Computed values

1. BeSnN$_{2}$ in Pna2$_{1}$: r²SCAN magnetic moment 0.00 μB/atom
2. BaTeS$_{3}$ in P2$_{1}$/m: r2SCAN+rVV10 magnetic moment 0.00 μB/atom
3. MnFe$_{2}$HfSb(PO$_{4}$)$_{6}$ in P1: r2SCAN+U magnetic moment 0.00 μB/atom
4. Mg2Sn5Se12 in P2/m: r²SCAN magnetic moment 0.00 μB/atom
5. Zr$_{2}$NiGe$_{2}$PS in P4/nmm: r²SCAN magnetic moment 0.00 μB/atom
6. Ta$_{5}$Se$_{2}$ in I4/mmm: optB86b-vdW magnetic moment 0.00 μB/atom
7. CsRbHg in R3m: vdW-DF-cx magnetic moment 0.00 μB/atom
8. TaNb$_{2}$Sn in P4/nmm: r2SCAN+rVV10 magnetic moment 0.00 μB/atom
9. rhombohedral V$_{2}$O$_{3}$: r²SCAN (remark: the magnetic order is undecided) magnetic moment 0.00 μB/atom
10. TbNi₂P in Pnma, No. 62: r²SCAN (remark: 4f moments left out) magnetic moment 0.00 μB/atom
11. ordered CdSnSb$_{0.5}$As$_{1.5}$ in C2: r2SCAN+rVV10 magnetic moment 0.00 μB/atom
12. Ca$_{6}$SnTe$_{7}$F$_{42}$ in R3: r²SCAN magnetic moment 0.00 μB/atom
13. ordered Ge$_{0.5}$Si$_{0.5}$Se$_{2}$ in I-4: r²SCAN magnetic moment 0.00 μB/atom
14. SrCaB10C4N4H6 in Cm: r²SCAN magnetic moment 0.00 μB/atom
15. Ga$_{32}$As$_{8}$P$_{23}$N in P-42m: r2SCANh magnetic moment 0.00 μB/atom
16. Co2CrN3 in Imm2: r²SCAN magnetic moment 0.00 μB/atom